Na(HF)₂F·H₂O [No. 20], orbitals: F H Na O by r2SCAN+rVV10 → proportion of oxygen p states at the bottom of the conduction band of a free-standing single layer 1 %
AlAsO₃ [No. 148], orbitals: Al As O by DFT-r2SCAN → proportion of oxygen p states at the bottom of the conduction band of a free-standing single layer 14 %
Y(OH)F₂·H₂O [No. 62], orbitals: F H O Y by r2SCAN+rVV10 → proportion of oxygen p states at the bottom of the conduction band of a free-standing single layer 9 %, Y s contribution to the monolayer conduction band minimum 13 %, Y d character at the conduction band minimum of the free-standing monolayer 1 %